Simulation summary

Within DFT (LDA), Ga incorporated on the Zn sublattice in zinc(II) selenide (ZnSe) (1-in-16 replacement) (remark: doubtful: it includes the strain energy of another functional's geometry) is found to have a ΔE_sub of 1.40 eV. Zr incorporated on the Nb sublattice in WC-type niobium mononitride (1-in-18 replacement) was studied in DFT-PBE (remark: doubtful: it includes the strain energy of another functional's geometry), where its ΔE_sub equals -0.30 eV. Zr substituting for Ti (site 2 of 2) in Ti2HfCN2 (space group Imm2) (1 in 10) was studied in r2SCAN+rVV10 (remark: doubtful: it includes the strain energy of another functional's geometry), where its ΔE_sub equals 0.13 eV. Cd incorporated on the Mg sublattice in MgW (space group Cmmm) (doped at 1 in 18, biaxially strained by -1% in the (010) plane) was studied in DFT (r2SCAN) (remark: doubtful: it includes the strain energy of another functional's geometry), where its ΔE_sub equals 0.11 eV. Nb incorporated on the Zr sublattice in HfNZr (space group Pmn2₁) (1-in-8 replacement) was studied in r2SCAN+SOC (remark: doubtful: it includes the strain energy of another functional's geometry), where its ΔE_sub equals 0.54 eV. B incorporated on the C sublattice (site 2 of 3) in C₆Ge₅Si (space group P31m) (1-in-18 replacement) was studied in DFT-PBEsol, where its ΔE_sub equals 0.90 eV. Cl substituting for S (site 2 of 3) in Li2CdSnS4 (space group Pmn21) (1 in 16) was studied in PBEsol+D3 (remark: doubtful: it includes the strain energy of another functional's geometry), where its ΔE_sub equals -0.02 eV. Al incorporated on the Si sublattice in ordered IrSi₀.₂₅Ge₀.₇₅ (space group R3) (1-in-4 replacement) was studied in DFT-PBEsol, where its ΔE_sub equals -0.48 eV. Sb substituting for Bi (next to 2 La, 7 Li and 1 Y) in Li6LaYBi4 (space group P2/m) (1 in 8) was studied in DFT-PBEsol (remark: doubtful: it includes the strain energy of another functional's geometry), where its ΔE_sub equals -0.36 eV. Within DFT-PBE, a substitutional B impurity (site 2 of 4) in silicon (Si) (space group P1̄) (1-in-32 replacement) is found to have a ΔE_sub of 1.12 eV. Within optB88-vdW, Pb incorporated on the Al sublattice in aluminum nitride (AlN) (space group Fm3̄m) (1-in-27 replacement) (remark: doubtful: it includes the strain energy of another functional's geometry) is found to have a ΔE_sub of 10.13 eV. Within DFT (r2SCAN), Sb incorporated on the Sn sublattice (next to 3 Ge and 1 Si) in Ge₃SiSn₂ (space group P3m1) (1-in-8 replacement) is found to have a ΔE_sub of 0.62 eV.